Calculated properties

When Hf1 Se2 Te2 Zr1 (space group P-3m1) (+1% biaxial strain in the (0001) plane, other dimensions held) is calculated with rVV10 (remark: without LO-TO splitting), the top zone-centre optical mode is 212 cm^-1.
When Br4 K2 Na1 Rb1 (space group P2/m) (-1.5% biaxial strain in the (001) plane) is calculated with r²SCAN+D3(BJ)-ATM (remark: without LO-TO splitting), the top zone-centre optical mode is 158 cm^-1.
When WGeSi (space group P4/mmm) is calculated with vdW-DF2 (remark: without LO-TO splitting), the top zone-centre optical mode is 369 cm^-1.
We ran PET-MAD-S 1.6 (machine-learned potential) on Al4 Cu1 Pd1 Y2 (space group Amm2) (remark: without LO-TO splitting) and found that its top zone-centre optical mode is 355 cm^-1.
When Al3 Ga1 In2 Sb6 (space group P3m1) is calculated with r2SCAN meta-GGA (remark: without LO-TO splitting), the top zone-centre optical mode is 324 cm^-1.
We ran DFT (PBEsol) on Ge1 Si5 Sn2 (space group Pm) (remark: without LO-TO splitting) and found that its top zone-centre optical mode is 456 cm^-1.
We ran r2SCAN meta-GGA on Pb4 S1 Te3 (space group C2/m) (-0.75% uniaxial strain along [010]) (remark: without LO-TO splitting) and found that its top zone-centre optical mode is 156 cm^-1.
When Hf1 P2 V3 (space group I4mm) (-0.75% biaxial strain in the (110) plane) is calculated with DFT (PBEsol) (remark: without LO-TO splitting), the top zone-centre optical mode is 435 cm^-1.